| compound | space group | method | remark | photon energy at which the direct absorption coefficient reaches 1 μm⁻¹ [eV] | computed blueshift of the absorption onset from the bandgap [eV] | photon energy at which the direct absorption coefficient reaches 10 μm⁻¹ [eV] | direct optical absorption coefficient α at λ = 589 nm [per μm] | theoretical maximum power conversion efficiency of a 0.5 μm thick solar cell from direct absorption [%] |
|---|---|---|---|---|---|---|---|---|
| RbLiZn3O4 | Cm, #8 | r²SCAN shifted to the HSE06 gap | - | 3.45 | 0.02 | 4.21 | 0.00 | 1.5 |
| MgCr3O(PO4)3 | P21/m | r²SCAN+U shifted to the HSE06 gap | - | 3.60 | 0.20 | 5.44 | 0.00 | 0.8 |
| Rb4P2O7 | P63/mmc, #194 | r²SCAN shifted to the HSE06 gap | - | 6.80 | 1.45 | 8.18 | 0.00 | 0.0 |
| K3Ca(CO3)(PO4) | P21/m, #11 | r²SCAN shifted to the HSE06 gap | - | 7.46 | 1.28 | 8.35 | 0.00 | 0.0 |
| K2TcBr2Cl4 | C2/m | r²SCAN+rVV10 shifted to the HSE06 gap | - | 3.28 | 0.15 | 3.32 | 0.00 | 2.2 |
| Li12UN6 | R-3, #148 | r²SCAN shifted to the HSE06 gap | - | 2.90 | 0.29 | 3.22 | 0.00 | 5.1 |
| Pr(HF)(BF4)2F | P21/m, #11 | r²SCAN shifted to the HSE06 gap | 4f levels left out | 10.17 | 0.18 | 10.50 | 0.00 | 0.0 |
| C18H24CuN6O6 | P-1, #2 | r²SCAN+rVV10 shifted to the HSE06 gap | - | 3.59 | 0.06 | 5.38 | 0.00 | 0.5 |